Simulation summary

compound  space group  case  theory  result
MgHgS2  I41/amd, #141  -  DFT-HSE06  density of electronic states g(E) within roughly 0.2 eV on either side of the Fermi level 0.103 states/eV per atom
CeAu2Mg  Fm-3m  -  TASK  density of electronic states g(E) within roughly 0.2 eV on either side of the Fermi level 1.110 states/eV per atom; spin polarization near EF 45.56 %; largest atomic spin magnetic moment 0.866 μB
CrFe2ZnN  P4/mmm  -  DFT-r2SCAN  density of electronic states g(E) within roughly 0.2 eV on either side of the Fermi level 0.747 states/eV per atom; spin polarization near EF -45.05 %; largest atomic spin magnetic moment 2.241 μB
Hf6N2O  P-31m  on the lattice of Ti6N2O  DFT-r2SCAN  density of electronic states g(E) within roughly 0.2 eV on either side of the Fermi level 0.554 states/eV per atom
Pt5Cd  Cmmm, #65  -  r²SCAN+rVV10  density of electronic states g(E) within roughly 0.2 eV on either side of the Fermi level 0.879 states/eV per atom
TiNbAl  P63/mmc, #194  applied [11-20]–[1-100] shear of +2.4%  OFR2  density of electronic states g(E) within roughly 0.2 eV on either side of the Fermi level 0.449 states/eV per atom; energy relative to the unstrained structure 2.481 meV atom⁻¹; shear stress τ 1.991 GPa
SrScAg5  I-4m2, #119  -  DFT (LDA)  density of electronic states g(E) within roughly 0.2 eV on either side of the Fermi level 0.576 states/eV per atom
HfV2In4  I4/mmm, #139  -  WC  density of electronic states g(E) within roughly 0.2 eV on either side of the Fermi level 0.511 states/eV per atom
Rh2CoAl3  P4/mmm, #123  -  r²SCAN+rVV10  density of electronic states g(E) within roughly 0.2 eV on either side of the Fermi level 0.227 states/eV per atom; spin polarization near EF 42.03 %; largest atomic spin magnetic moment 0.672 μB
Hf2Se3Te  Cm, #8  external pressure of 8 GPa  rev-vdW-DF2  density of electronic states g(E) within roughly 0.2 eV on either side of the Fermi level 0.173 states/eV per atom
NbFe2In  Fm-3m, #225  biaxially strained by +2% in the (110) plane  OFR2  density of electronic states g(E) within roughly 0.2 eV on either side of the Fermi level 0.271 states/eV per atom; mean Fermi velocity ⟨vF⟩ 1.403 10⁵ m/s; energy relative to the unstrained structure 12.29 meV atom⁻¹; avg. in-plane stress (+ = tension) 6.979 GPa
MgLaAu2Zn2  P-3m1, #164  -  rev-vdW-DF2  density of electronic states g(E) within roughly 0.2 eV on either side of the Fermi level 0.594 states/eV per atom
AgCu5  R32  on the lattice of RhCu5  optB88-vdW  density of electronic states g(E) within roughly 0.2 eV on either side of the Fermi level 0.306 states/eV per atom
Ca2Ag3  P-3m1, #164  -  r²SCAN+SOC  density of electronic states g(E) within roughly 0.2 eV on either side of the Fermi level 0.491 states/eV per atom
TiVGe  I4/mmm, #139  -0.5% [100] uniaxial strain  DFT-PBEsol  density of electronic states g(E) within roughly 0.2 eV on either side of the Fermi level 0.564 states/eV per atom; energy relative to the unstrained structure 0.046 meV atom⁻¹; axial stress under uniaxial loading (tensile positive) -0.191 GPa
MgZn2WAs4  I-42m, #121  -  rev-vdW-DF2  density of electronic states g(E) within roughly 0.2 eV on either side of the Fermi level 0.130 states/eV per atom